DFT results

Cs2MgBr3Cl (Immm) by DFT-HSE06 -> elastic Debye temperature 143.8 K
Pb2O3 (001) (Pnma), d_slab = 8.8 Å by HISS -> electron affinity 3.8 eV